DFT results

When a neutral Au vacancy (4-fold site) in tetragonal SrAu$_2$Ga$_2$ (space group P4/nmm, tetragonal) (30-atom cell) is calculated with BEEF-vdW, the DOS within ~0.4 eV of E$_F$ is 0.470 states/eV per atom.

When the (10$\bar{1}$0) hexagonal Ba$_2$Cu$_6$P$_3$ surface (space group P$\bar{6}$2m, hexagonal) (6.7 Å film) is calculated with HSE06, the vacuum work function is 2.3 eV.

We ran r2SCAN on LuScPd2 (space group Immm) and found that its compression modulus is 115 GPa.

We ran HSE06 on Zn at the vanadium position in scheelite scandium vanadate (1 in 4) (remark: doubtful: it includes the strain energy of another functional's geometry) and found that its energy of substitution is 9.8 eV.

We ran AM05 on the (010) monoclinic RuBiSb surface (space group P2$_1$/c, monoclinic) (10.2 Å film) and found that its theoretical energy gap is 0.0 eV.

We ran PBEsol on Sn at the Sb position in orthorhombic CsLi$_2$Sb (space group Pmmn, orthorhombic) (1 in 8) (remark: doubtful) and found that its total spin moment per cell is 0.500 μ_B and its largest single-site spin moment (m$_{max}$) is 0.116 μ_B.

When a neutral Se-on-Mo antisite in cubic MoCu$_3$Se$_4$ (space group P$\bar{4}$3m, cubic) (32-atom cell, from the pure elements) is calculated with vdW-DF-cx (remark: doubtful: it includes the strain energy of another functional's geometry), the formation energy E$_f$ is 1.6 eV.

When La3Mn2Sb3O14 (space group R-3m) is calculated with PBEsol, the largest single-site spin moment (m$_{max}$) is 4.218 μ_B.

We ran MACE-MPA-0 (machine-learned potential) on As substituting for N in Ga3AlN3P (space group R3m) (1 in 12) and found that its energy of substitution is 1.1 eV.

We ran PET-MAD-S 1.6 (machine-learned potential) on monoclinic Hf$_4$Zr$_4$C$_4$N (space group C2/m, monoclinic) and found that its enthalpy of formation is -1.0 eV atom⁻¹.

We ran MACE-MPA-0 (machine-learned potential) on rhombohedral BaCu$_2$Al (space group R$\bar{3}$m, rhombohedral) and found that its volume per atom is 23 Å^3/atom.

When orthorhombic Ti$_3$AlO (space group Cmcm, orthorhombic) is calculated with N12, the DOS within ~0.4 eV of E$_F$ is 0.676 states/eV per atom.